At the r2SCAN+rVV10 level, K-doped polar orthorhombic ZrO2 (Pca2₁) with K on 6.25% of cation sites and charge-compensating vacancies on 4.69% of O sites (cell and ions relaxed to zero stress, single Zr30K2O61 SQS cell) (remark: a more distorted form of the stress-free polar phase is lower) shows a mean Bader charge of K of 0.82 e, a mean Bader charge of Zr of 2.67 e and a mean Bader charge of O of -1.34 e.